Computed values

Compound; Space group; Theory; Modulus of rigidity [GPa]; Elastic modulus (E) [GPa]
Al2Se3; Cc; r2SCAN; 23; 56
CsCl-type TiRe; -; r2SCAN; 80; 216
V5W3O20; P1; r2SCAN+U; 52; 137
SrYPd2; P4/mmm; r2SCAN; 26; 68
Tb2Ni2Sn; P4/mbm; r2SCAN+rVV10; 39; 104
YSc2Mg2; Cmcm; r2SCAN; 21; 55
MnNi6As; P4/mmm; r2SCAN; 88; 228
Cu3VO6; Cmc21; r2SCAN+U; 32; 82
Ca8La8Mn7Fe8TiO48; P1; r2SCAN+U; 95; 244
PrIn2Bi; P4/mmm; r2SCAN; 21; 56
Cu3As; Pmmn; r2SCAN; 32; 89
Zr3NiO; Cmcm; r2SCAN; 76; 196